DFT results

Formula & Case & Functional & Remark & O K-edge absorption cross section at the 1st of 5 peaks [Mb] & X-ray absorption cross-section σ at the 2nd of 5 O K-edge peaks [Mb] & σ$_{peak}$ (O K-edge XAS, peak 3 of 5) [Mb] & Peak absorption cross section σ$_{peak}$ at the oxygen K edge (4th peak out of 5) [Mb] & Peak absorption cross section σ$_{peak}$ at the oxygen K edge (5th peak out of 5) [Mb] \\
\hline
amorphous InGaZnO$_4$ (a-InGaZnO$_4$) & O atom (neighbours Zn at 1.97 Å (which has 4 O), Zn at 1.98 Å (4 O), In at 2.09 Å (5 O), Zn at 2.27 Å (4 O); 2.37 Å from the defect) at an O vacancy (charge 0; the missing O was bonded to 1 In and 3 Zn; nearest metals Zn at 1.7 Å, Zn at 1.9 Å, In at 2.0 Å, Zn at 2.5 Å and Ga at 3.5 Å), spectrum broadened by 1 eV, photon energies calibrated using the experimental ZnO peak & r2SCAN with half a core hole & not checked against measurements; a learned potential made the glass; it may ionize in a larger cell & 0.85 & 0.93 & 1.08 & 0.98 & 0.47 \\